DFT results

CuPt-ordered InGaSb2 [R3m] by r2SCAN+rVV10 => average partial charge on indium by Bader partitioning 0.50 e, average partial charge on gallium by Bader partitioning 0.39 e, average partial charge on antimony by Bader partitioning -0.44 e